Calculations on trigonal HfZrPtSe6 (hafnium zirconium platinum selenide) (space group P3m1) with rVV10 yield a density of states within about 0.2 eV of the Fermi energy of 0.099 states/eV per atom, a Hill shear modulus of 24.34 GPa, a VRH Young's modulus of 60.43 GPa, an elastic stiffness coefficient c11 of 118.9 GPa, an elastic stiffness coefficient c12 of 30.19 GPa and an elastic stiffness coefficient c13 of 15.79 GPa.
With hybrid DFT (HSE06), we obtain for La2Pd2PBiO2 (space group P4mm) (at 5 GPa) a density of states within about 0.2 eV of the Fermi energy of 0.328 states/eV per atom.
Calculations on hcp titanium ([1-100] axis strained uniaxially by -2.4%) with vdW-DF3-opt2 yield a density of states within about 0.2 eV of the Fermi energy of 1.162 states/eV per atom, a mean magnitude of the group velocity on the Fermi surface of 2.658 10⁵ m/s, a strain-induced change in total energy of 4.669 meV/atom and a uniaxial tensile stress (negative in compression) of -3.242 GPa.
Calculations on tetragonal Ti-Cu-Zn compound TiCuZn (space group P4mm) (with the lattice vectors of TiRhZn) with DFT (PBEsol) yield a density of states within about 0.2 eV of the Fermi energy of 0.854 states/eV per atom, a spin polarisation near the Fermi level of 3.37 %, a largest on-site spin moment of 0.471 μ_B, an orientationally averaged unscreened plasma frequency of 3.922 eV, an intraband plasma frequency ωp (E ∥ ab) of 4.109 eV and an unscreened plasma frequency along c of 3.521 eV.
With DFT (r2SCAN), we obtain for trigonal Ta-V compound TaV5 (space group P-3m1) a density of states within about 0.2 eV of the Fermi energy of 1.559 states/eV per atom, an orientationally averaged unscreened plasma frequency of 6.031 eV, an intraband plasma frequency ωp (E ∥ ab) of 5.846 eV, a directionally averaged resistivity–mean free path product of 5.293 10⁻¹⁶ Ω m², a (ρλ)_ab of 5.441 10⁻¹⁶ Ω m² and an out-of-plane (c-axis) ρλ product of 5.022 10⁻¹⁶ Ω m².
With DFT (LDA), we obtain for tetragonal Mg-Nb-Ni compound MgNb2Ni3 (space group P4/mmm) (under biaxial strain of +0.8% in the (001) plane) a density of states within about 0.2 eV of the Fermi energy of 0.750 states/eV per atom.
With DFT (PBEsol), we obtain for tetragonal Mo-Cu-Al compound Mo3CuAl4 (space group P4/mmm) a density of states within about 0.2 eV of the Fermi energy of 0.622 states/eV per atom.
With rev-vdW-DF2, we obtain for tetragonal Pb5C4Ge (space group I-4m2) a density of states within about 0.2 eV of the Fermi energy of 0.153 states/eV per atom.
With DFT (PBEsol), we obtain for tetragonal Zr-Ag-Al compound Zr2AgAl (space group P4/mmm) a density of states within about 0.2 eV of the Fermi energy of 0.811 states/eV per atom, a mean magnitude of the group velocity on the Fermi surface of 3.790 10⁵ m/s, a Hill shear modulus of 50.46 GPa, a VRH Young's modulus of 131.9 GPa, an elastic stiffness coefficient c11 of 152.1 GPa and an elastic stiffness coefficient c12 of 87.59 GPa.
With DFT (LDA), we obtain for rhombohedral Sc-Zn-Ga compound ScZnGa2 (space group R-3m) a density of states within about 0.2 eV of the Fermi energy of 0.367 states/eV per atom and a mean magnitude of the group velocity on the Fermi surface of 5.594 10⁵ m/s.
Calculations on tetragonal ordered Ti0.8Zr0.2 (space group I4/m) with DFT (r2SCAN) yield a density of states within about 0.2 eV of the Fermi energy of 1.347 states/eV per atom, an orientationally averaged unscreened plasma frequency of 3.137 eV, an intraband plasma frequency ωp (E ∥ ab) of 3.361 eV, an unscreened plasma frequency along c of 2.631 eV, a directionally averaged resistivity–mean free path product of 15.21 10⁻¹⁶ Ω m² and a (ρλ)_ab of 13.80 10⁻¹⁶ Ω m².
Calculations on tetragonal CaPbO2S (space group P4mm) with WC yield a density of states within about 0.2 eV of the Fermi energy of 0.199 states/eV per atom.